DFT results

| Compound | Symmetry | Case | Method | Remark | Result |
|---|---|---|---|---|---|
| α-alumina | R-3c, No. 167 | Ag-on-Al substitution, total magnetic moment 0 μB for q = +2 and 1 μB for q = +1 | r²SCAN | such values missed their lab check | reorganisation energy λ for q = +2, starting at the q = +1 equilibrium geometry 0.76 eV; Huang-Rhys parameter for charge state +2, from the relaxed geometry of charge state +1 11; 1D effective phonon energy ħΩ, charge +2, +2/+1 CCD 53 meV; reorganisation energy λ for q = +1, starting at the q = +2 equilibrium geometry 0.88 eV; Huang-Rhys parameter for charge state +1, from the relaxed geometry of charge state +2 12; 1D effective phonon energy ħΩ, charge +1, +2/+1 CCD 57 meV |
| 4H-silicon carbide | - | vanadium-on-Si substitution complexed with H in an interstitial position, at the k site of Si, total magnetic moment 1 μ_B for q = -1 and 2 μ_B for q = -2 | r²SCAN | such values missed their lab check | reorganisation energy λ for q = -1, starting at the q = -2 equilibrium geometry 0.31 eV; Huang-Rhys parameter for charge state -1, from the relaxed geometry of charge state -2 3.7; 1D effective phonon energy ħΩ, charge -1, -1/-2 CCD 76 meV; reorganisation energy λ for q = -2, starting at the q = -1 equilibrium geometry 0.31 eV; Huang-Rhys parameter for charge state -2, from the relaxed geometry of charge state -1 3.7; 1D effective phonon energy ħΩ, charge -2, -1/-2 CCD 74 meV |
| m-hafnium oxide | - | In-on-Hf substitution complexed with a Lu-on-Hf substitution, total magnetization (μB): 1 for q = -1, 0 for q = -2, metastable minimum for q = -1 | HSE | one charge is never the lowest (negative U); the pair isn't bound at some charges; from an extrapolated curve; such values missed their lab check | reorganisation energy λ for q = -1, starting at the q = -2 equilibrium geometry 0.95 eV; Huang-Rhys parameter for charge state -1, from the relaxed geometry of charge state -2 32 |